DFT (r2SCAN) predicts that MnPt12In3 (space group P4/mmm) has an absolute local spin moment on Mn including SOC of 4.06 μ_B and a net spin magnetic moment including spin–orbit interaction of 4.33 μB per formula unit.